{"compound": "Sc-Pt-Ga compound Sc2PtGa", "space_group": "P4/mmm, tetragonal", "method": "r2SCAN", "remark": "metallic, and in good metals electrons carry most of the heat", "bulk over shear modulus": 2.27, "longitudinal sound speed [km/s]": 4.66, "transverse sound speed [km/s]": 2.46, "mean sound speed [km/s]": 2.75, "Debye temperature [K]": 311, "minimum lattice thermal conductivity [W/(m K)]": 0.77}
{"compound": "Sr-Ni-Sn compound Sr2NiSn6", "space_group": "Amm2, orthorhombic", "method": "r2SCAN", "resistivity times mean free path along worst axis [×10⁻¹⁶ Ω m²]": 118}
{"compound": "TlAlCr2O8", "space_group": "C2/m", "method": "r2SCAN shifted to the HSE06 gap", "refractive index at long wavelengths": 2.11, "electronic permittivity": 4.44, "refractive index at 589 nm": 2.21, "birefringence at long wavelengths": 0.078, "birefringence at 589 nm": 0.086, "Abbe number": 13}
{"compound": "scandium hafnium phosphide (Sc2HfP)", "space_group": "Cmcm, orthorhombic", "method": "r2SCAN", "permittivity at 633 nm (ε1)": 5.5, "permittivity at 633 nm (ε2)": 20}
{"compound": "Sc-Ag compound ScAg2", "space_group": "Cmcm, orthorhombic", "method": "r2SCAN", "colour CIELAB (L*)": 74, "colour CIELAB (a*)": 5, "colour CIELAB (b*)": 3, "colour CIELAB (C*)": 6}
{"compound": "K2LiIrCl6", "space_group": "P-3m1", "method": "r2SCAN+rVV10", "electron mass (in the ab plane) [m_e]": 0.90, "electron mass (along c) [m_e]": 8.7}
{"compound": "Mg5Zn4", "space_group": "P63/mcm", "method": "r2SCAN", "unscreened plasma energy of free electrons [eV]": 6.81, "least unscreened plasma energy over polarisations [eV]": 6.68, "lowest plasmon [eV]": 11.58, "plasmonic quality −ε1/ε2 at 633 nm": 2.1, "sunlight absorbed by an opaque piece [%]": 12, "daylight through a 10 nm film [%]": 18}
{"compound": "HgAl2TeSe3", "space_group": "P1, triclinic", "method": "r2SCAN+rVV10", "mean Bader basin volume (Hg) [Å³]": 26.6, "mean Bader basin volume (Al) [Å³]": 6.8, "mean Bader basin volume (Te) [Å³]": 42.0, "mean Bader basin volume (Se) [Å³]": 36.1}
{"compound": "AgCo5S8", "space_group": "F-43m", "method": "r2SCAN", "volume [Å³ per atom]": 15.7}
{"compound": "Ce2PaO6", "space_group": "Immm", "method": "r2SCAN", "sizes of spin moments (with spin-orbit coupling, Ce) [μB]": 0.47, "net spin moment (with spin-orbit coupling) [μB per formula unit]": 0.96}
{"compound": "MgCO3 (magnesium carbonate)", "space_group": "Pnma, orthorhombic", "experimental value": "MgCO3 (R-3c): cohesive energy = 2725 kJ/mol (standard enthalpy of atomisation), density = 3.009 g/cm³ (298 K, X-ray)", "method": "r2SCAN", "energy above hull [meV/atom]": 41, "cohesive energy [eV/atom]": 5.74, "density [g/cm³]": 2.92}
{"compound": "Cs3Rb2AtO6", "space_group": "C2/m, monoclinic", "method": "HSE06", "theoretical least direct gap [eV]": 2.61, "theoretical band gap with spin-orbit coupling [eV]": 2.65, "theoretical least direct gap with spin-orbit coupling [eV]": 2.65}